DFT (r2SCAN) run on C substituting for Si at the coincidence interface of tetragonal WSi2(110) with Si-terminated 3C-SiC(111), solute coverage 1 atom per 0.71 nm², 4:9 coincidence cell, 0.2° rotation, SiC strained -1.7% and -2.5% (remark: not checked against measurements; an idealized interface, with no sites tried inside the SiC; a lower, rearranged form isn't counted; may not be fully relaxed) finished: bulk-to-free-surface segregation energy of a substitutional solute, bulk WSi₂ to WSi₂ fracture surface (negative ⇒ segregation favoured) = -1.83 eV
r2SCAN+rVV10 run on low-cristobalite SiO₂(101) carrying 4.9 Si-H moieties per nm², reaction HfCl4 → HfCl3* + Cl* (opening one of the surface's Si-O bonds), slab cell with a surface area of 1.63 nm² (remark: this method missed its lab check on barriers) finished: activation barrier from the adsorbed state = 1.42 eV, ΔE‡ relative to the separated reactants = 1.04 eV
ωB97M-V//ωB97X-D3(BJ) run on gas-phase dissociation aniline → C6H6N (SMILES [NH]c1ccccc1) + H (remark: not checked against measurements) finished: bond cleavage energy at 0 K = 3.89 eV
harmonic transition-state theory on RPBE//rev-vdW-DF2 run on reaction AlH2(hfac)* → AlH2* + hfac* on Al-terminated θ-CuAl2(001), hfac: hexafluoroacetylacetonate (remark: DFT didn't follow the whole path) finished: base-10 logarithm of the forward reaction rate constant in s⁻¹ at 200 °C = 4.4, base-10 logarithm of the forward reaction rate constant in s⁻¹ at 300 °C = 5.9, base-10 logarithm of the forward reaction rate constant in s⁻¹ at 400 °C = 6.9, common logarithm of the reaction probability per molecule striking the surface from the gas at 300 °C = -4.2
harmonic transition-state theory on r2SCAN+rVV10//rev-vdW-DF2 run on Ir(C₂H₅)(CO)₃* + H* → Ir(CO)₃* + C₂H₆* on Ir(111) (remark: the same calculation in rev-vdW-DF2 missed its lab check on barriers; the barrier may be far too high, as the path may not begin at the reactant's lowest pose; only an estimate, as no saddle converged) finished: 300 °C reverse rate constant per site at unit coverages, log10(k/s⁻¹) = 3.1
r2SCAN+rVV10 run on (Ca, Ti)-codoped w-GaN with Ca on 16.7% and Ti on 16.7% of cation sites, zero stress, single Ga₃₂Ca₈Ti₈N₄₈ SQS, lowest-energy unconstrained switching path found, 48 f.u. reversed finished: volume per cation site at the transition state = 25.00 Å3, c/a ratio at the saddle point = 1.582, calculated band-gap energy (at the transition state) = 1.60 eV
ωB97M(2)//PBE0-D3(BJ) run on gas-phase reaction Al(NMe2)2(OiPr) → Al(NMe2)2 + OiPr (remark: not checked against measurements) finished: bond dissociation enthalpy, ΔH_298 = 487.6 kJ mol⁻¹
DFT (r2SCAN) run on a-InGaZnO₄ at a low density of 5.24 g/cm³, Ga atom (bonded to 4 O; 3.13 Å from the defect) at interstitial H (charge -1; as H on metal; nearest metals In at 1.7 Å, Ga at 3.1 Å, Ga at 3.5 Å, Zn at 3.7 Å and Ga at 3.7 Å) (remark: not checked against measurements; a learned potential made the glass; usually not the lowest form at this charge; without the cell's charged background, about 0.2 eV higher per unit of positive charge; with the core hole its sign may differ) finished: initial-state Ga 1s binding energy relative to the average for gallium in the defect-free film = 0.27 eV, initial-state Ga 1s core-level shift (CLS) from the same atom's binding energy in the pristine structure = 0.14 eV
DFT (LDA) run on (Zn, Ti)-codoped w-Al₀.₆₇Sc₀.₃₃N with Zn on 4.17% and Ti on 4.17% of cation sites, zero external stress, single Al₂₈Sc₁₆Ti₂Zn₂N₄₈ SQS cell, concerted ferroelectric switching via layered hexagonal geometry (remark: not checked against measurements; probably an upper bound) finished: barrier height for polarization switching = 27.3 meV per formula unit
r2SCAN with a full core hole run on amorphous In-Ga-Zn oxide (In:Ga:Zn = 2:1:1), O atom (neighbours Ga at 2.01 Å (which has 5 O), In at 2.07 Å (5 O), In at 2.08 Å (6 O), Zn at 2.18 Å (5 O)), defect-free, quenched sample 2, rearranged to a lower form, 1 eV broadening, energy scale calibrated to ZnO's measured peak (remark: such values missed their lab check; a learned potential made the glass) finished: oxygen K-edge XAS onset (0.25 Mb cross-section threshold) = 532.23 eV, absorption-weighted mean photon energy ⟨E⟩ at the O K edge from 528 to 548 eV = 538.60 eV, 1st peak energy in O K-XANES (of 3 peaks) = 534.6 eV, energy of the 2nd of 3 maxima in the oxygen K-edge X-ray absorption spectrum = 538.7 eV, position of the 3rd of 3 oxygen K-edge X-ray absorption peaks = 541.7 eV
transition-state theory on PBEsol with r2SCAN+rVV10's prefactor run on one adsorbed H atom on the bare (101̄0) surface of GaN (remark: the same calculation in r2SCAN+rVV10 missed its lab check on barriers) finished: site-to-site jump frequency per path along the easiest direction at 25 °C = 1.7e-18 s⁻¹, site-to-site jump frequency per path along the easiest direction at 100 °C = 3e-12 s⁻¹, site-to-site jump frequency per path along the easiest direction at 250 °C = 4.3e-05 s⁻¹, site-to-site jump frequency per path along the easiest direction at 400 °C = 0.42 s⁻¹
transition-state theory with Eckart tunneling on ωB97M-V//ωB97X-D3(BJ) run on gas-phase reaction HN(CH3)2 + SiH(OSiH3)3 → H2 + Si(OSiH3)3(N(CH3)2), second reactant: a molecular model of a hydride; surface modeled: silica (remark: not checked against measurements) finished: log10 of the reaction efficiency k/k_coll at 100 °C in the high-pressure limit = -21.2, log10 of the reaction efficiency k/k_coll at 200 °C in the high-pressure limit = -18.1, log10 of the reaction efficiency k/k_coll at 300 °C in the high-pressure limit = -16.0, log10 of the reaction efficiency k/k_coll at 400 °C in the high-pressure limit = -14.5
HSE06 on r2SCAN+rVV10 geometries run on AlN with 8.33% cation-site Lu doping in the layered-hexagonal (h-BN-type) phase, layers held planar, epitaxially strained to the (0001) plane of the wurtzite phase at +2% biaxial strain, single Al₄₄Lu₄N₄₈ SQS (remark: this method missed its lab check) finished: calculated band-gap energy (counting any defect levels) = 4.12 eV
rev-vdW-DF2 on r2SCAN+rVV10 geometries run on individual Mo atom on a free-standing 1H-WS₂ monolayer in which O occupies one S site of the upper S plane (remark: not checked against measurements; assumes that the spin changes freely; a lower state that displaces an atom of the sheet isn't counted) finished: trans-sheet penetration energy barrier measured from the deepest adsorption or binding site = 3.88 eV
DFT (r2SCAN) run on rutile GeO₂, Y on the Ge site, charge -1, atom: Ge with 6 O at 1.82 to 1.94 Å, 2.9 Å from the defect finished: Ge Bader charge q (ground state) = 2.60 e, Ge Bader charge variation ΔQ with respect to the perfect lattice = 0.02 e
r2SCAN+rVV10 run on NiCp2 adsorbed on bare CoSi2(111), ending in a Si-Co-Si trilayer, molecular adsorbate, areal density 0.91 nm⁻² (remark: partly dissociated, with a bond stretched by over 18%) finished: largest change in C–H bond distance upon adsorption = 0.098 Å, largest change in C-C bond length on adsorption = 0.058 Å
ωB97M-V/SMD//B3LYP-D4 run on intermediate in the aqueous cleavage of the Si-O bond of Si(OSi(OH)3)(OH)2-OSi(OH)3 (a cluster model of SiO2) by OH⁻, 3 further explicit waters, etchant at 1 mol/L, associative path; at this point: adduct finished: WBI(Si–O_leaving) = 0.61, intrinsic atomic orbital (IAO) charge on the Si center = 1.86 e, leaving-oxygen IAO charge = -1.02 e
optB88-vdW//r2SCAN+rVV10 run on amorphous HfO₂ with 6.7 OH per 100 Å² of surface, full inhibitor layer of tris(dimethylamino)(methyl)silane (bound by SiMe(NMe2)3 + H* → SiC5H15N2* + C2H7N), 1.19 nm² slab cell, inhibitor loading 1.7 molecules/nm² (remark: r2SCAN+rVV10 missed its lab check on layers' densities and losses; one patch of a glass that a learned potential made; this layer may not form) finished: layer-averaged reaction energy per molecule = -1.53 eV, re-adsorption reaction energy of the least strongly bound molecule = -1.59 eV
HSE06 ΔSCF on r2SCAN geometries run on β-N₄Si₃, defect pair of P on the Si site and a H interstitial, charge -2, atom: N with 1 H at 1.02 Å and 2 Si at 1.69 Å, 1.0 Å from the defect (remark: such values missed their lab check) finished: N 1s XPS chemical shift vs. the equivalent site in the defect-free crystal = -1.18 eV, N 1s BE shift referenced to the mean over N sites in the pristine host = -1.48 eV
DFT (r2SCAN) run on amorphous In-Ga-O with In:Ga = 1:1, Ga atom (bonded to 5 O; 2.95 Å from the defect) at an O vacancy holding two H (charge 0; as two H on metals; the missing O was bonded to 1 In and 2 Ga; nearest metals Ga at 1.9 Å, Ga at 2.0 Å, In at 2.2 Å, In at 3.2 Å and Ga at 3.2 Å) (remark: not checked against measurements; a learned potential made the glass; with the core hole its sign may differ) finished: initial-state Ga 1s binding energy relative to the average for gallium in the defect-free film = -0.16 eV, initial-state Ga 1s core-level shift (CLS) from the same atom's binding energy in the pristine structure = -0.04 eV
r2SCAN+rVV10 run on clean TiN (100) facet, reaction [C4H7O]* + MoF6 → F* + [C4H7O]MoF5* at a full inhibitor layer of butanal (bound by butanal → C4H7O* + ½ H2; 5.6 per nm²), slab cell with a surface area of 1.78 nm² (remark: not checked against measurements; its electronic state is in doubt; other bonds change too) finished: reaction energy from the separated reactants to the adsorbed products = -2.94 eV
transition-state theory with Eckart tunneling on PW6B95-D3(BJ)//ωB97X-D3(BJ) run on gas-phase reaction HfCpCl3 + cyclo[CH2SiH2CH2SiH2] → Hf(CH2SiH2CH2SiH2Cl)CpCl2, second reactant: a molecular model of a carbosilane ring of two Si; surface modeled: a low-k organosilicate (remark: not checked against measurements; another of the model's groups binds in the highest saddle, which may lie too low) finished: log10 rate constant (cm3 molecule-1 s-1, 100 °C, high-P limit) = -31.4, log10 rate constant (cm3 molecule-1 s-1, 200 °C, high-P limit) = -28.2, log10 rate constant (cm3 molecule-1 s-1, 300 °C, high-P limit) = -26.1, log10 rate constant (cm3 molecule-1 s-1, 400 °C, high-P limit) = -24.6
r2SCAN with semicore states run on amorphous In-Zn-O with In:Zn = 5:1, O atom (bonded to 4 In at 2.12 to 2.29 Å), sample 1, generated by quenching, no defect introduced (remark: such values missed their lab check; a learned potential made the glass) finished: ¹⁷O quadrupole coupling constant (C_Q) = 2.11 MHz
rev-vdW-DF2 run on reaction RhCp(CO)2* → Rh(CO)2* + (Cp)* on Rh(111) precovered with 1.3 (Cp) per nm², lateral cell area: 1.57 nm² (remark: this method missed its lab check on clean surfaces' barriers; DFT didn't follow the whole path) finished: transition-state energy relative to the gas-phase reactant = -2.70 eV